At the r2SCAN on HSE06 geometries level, an As interstitial in diamond cubic elemental silicon (charge 0, spin 1/2, about Cs symmetry, nucleus: Si with 4 Si at 2.31 to 2.38 Å, 2.83 Å from the atom with the most spin, mean of 2 alike) (remark: the isotropic part lacks core polarization) shows an isotropic ²⁹Si hyperfine coupling a of -26.4 MHz and an axial ²⁹Si hyperfine coupling b (A∥ = a + 2b) of -1.39 MHz.